RPBE//rev-vdW-DF2 predicts that *MoO(NH)(OH) → *MoO(OH) + *NH on β-Mo2N(001) (Mo/N-terminated) (remark: this method puts whole depositions too far uphill) has a reaction energy at infinite separation of the adsorbed species of -0.30 eV.
HSE06-D3(BJ)//r2SCAN+rVV10 predicts that the reaction O-H* + Hf(NMe2)4 → O-Hf(NMe2)3* + HNMe2 (Hf(NMe2)4 = tetrakis(dimethylamido)hafnium) at a full inhibitor layer of (3-aminopropyl)triethoxysilane (bound by APTES + H* → SiC7H18NO2* + C2H6O; 1.4 per nm²) on amorphous SiO2 with 4.1 OH per nm² (1.45 nm² cell) (remark: not checked against measurements; one patch of a glass that a learned potential made; the slab has a lower form) has a reaction energy from the separated reactants to the adsorbed products of -0.50 eV and a reaction energy including product desorption, relative to the separated reactants of -0.92 eV.
RPBE//rev-vdW-DF2 predicts that the reaction CH2C(O)NC* + O* → CHC(O)NC* + OH* on Ru(10-15) (remark: not checked against measurements) has a reaction energy at infinite separation of the adsorbed species of 0.85 eV.
HSE06-D3(BJ)//r2SCAN+rVV10 with a CCSD(T) cluster correction gives the reaction H(g) + H* → H2(g) (abstraction by a radical) at a surface Si atom on H-terminated Si(001)-(2×1) under +3.0% in-plane strain (2.51 nm² slab cell) (remark: not checked against measurements) an E_rxn (separated products vs. separated reactants) of -1.13 eV, an E_rxn with the gaseous product still adsorbed, relative to the separated reactants of -1.16 eV and a desorption energy E_des (gaseous product) of 0.03 eV.
optB88-vdW//r2SCAN+rVV10 gives the reaction HfCp(NMe2)3 → Hf(C5H5)(NMe2)2* + NMe2* (HfCp(NMe2)3 = (cyclopentadienyl)tris(dimethylamido)hafnium) on clean C54-TiSi2(001) surface (lateral cell area: 1.57 nm²) (remark: not checked against measurements; other bonds change too; the slab has a lower form) a reaction energy from the separated reactants to the adsorbed products of -2.53 eV.
r2SCAN+rVV10 predicts that the reaction MoCl5 → MoCl4* + Cl* at a full inhibitor layer of C6H6 (bound by C6H6 → C6H5* + ½ H2; 2.6 per nm²) on bare (110) face of molybdenum (lateral cell area: 1.54 nm²) (remark: not checked against measurements; other bonds change too; the inhibitors move aside, over an unknown barrier) has a reaction energy from the separated reactants to the adsorbed products of -3.60 eV.
r2SCAN+rVV10 predicts that the etch step *IrF4 + *F → IrF5(g) (the Ir is an adatom, and takes F from the terrace) on Ir(111) with 1.0 F per nm² on its terrace (1.02 nm² cell) (remark: not checked against measurements; other bonds change too; the open-shell product is less sure) has an E_rxn to the isolated products of 4.20 eV, a desorption energy of the product molecule of 3.93 eV and an energy cost of releasing the gaseous product from its lowest adsorbed form found of 4.09 eV.
r2SCAN+rVV10//rev-vdW-DF2 gives the elementary step *CH3C(O)2CHC(CH3)O → *acac + *O over Rh(211) (acac: acetylacetonate) (remark: not checked against measurements; the slab's lower magnetic state isn't used) a reaction energy at infinite separation of the adsorbed species of -0.63 eV.
r2SCAN+rVV10 predicts that the reaction Al-O + H2 → Al-H + H-O of one molecule with one Al-O bond in amorphous Al2O3 (at one 1.72 Å bond picked for a low transition state, with the attacked Al bonded to 4 O, and the leaving O to 3 Al at angles of 127° and 148° to the bond) (remark: this method missed its lab check on reaction energies; a learned potential made the glass; other bonds change too; the search is unsure in glasses with a metal; the attacked bond doesn't fully break; includes a lasting rearrangement of the glass) has a reaction energy relative to the gas-phase molecule and the pristine glass (negative = exothermic) of 0.74 eV.
optB88-vdW//rev-vdW-DF2 gives BO* dissociation to B* and O* on the Al/Rh-terminated RhAl(110) surface (remark: not checked against measurements) a reaction energy at infinite separation of the adsorbed species of 0.98 eV.
rev-vdW-DF2//r2SCAN+rVV10 predicts that the reaction O-[C3H9Si]* + Hf(MeCp)2Me2 → O-Hf(MeCp)2Me* + [C3H9Si]Me (Hf(MeCp)2Me2 = dimethylbis(methylcyclopentadienyl)hafnium) at a full inhibitor layer of (dimethylamino)trimethylsilane (bound by SiMe3(NMe2) + H* → SiC3H9* + C2H7N; 2.5 per nm²), less one molecule per cell, on amorphous HfO2 surface bearing 6.7 OH groups per nm² (lateral cell area: 1.19 nm²) (remark: not checked against measurements; one patch of a glass that a learned potential made) has a reaction energy from the separated reactants to the adsorbed products of 0.31 eV and a reaction energy including product desorption, relative to the separated reactants of -1.02 eV.
optB88-vdW//r2SCAN+rVV10 predicts that the reaction [C5H7O2]* + Mo(MeCp)(CO)2(NO) → [C5H7O2]Mo(MeCp)(CO)(NO)* + CO (Mo(MeCp)(CO)2(NO) = dicarbonyl(methylcyclopentadienyl)(nitrosyl)molybdenum) at a full inhibitor layer of acetylacetone (enol) (bound by Hacac + NH2* → C5H7O2* + NH3; 3.4 per nm²) on amorphous Si3N4 with 4.3 NH2 and 4.3 NH per nm² (1.16 nm² cell) (remark: not checked against measurements; its edge-sharing tetrahedra may be unusually reactive; one patch of a glass that a learned potential made; the slab has a lower form) has a reaction energy from the separated reactants to the adsorbed products of 0.25 eV and a reaction energy including product desorption, relative to the separated reactants of 0.45 eV.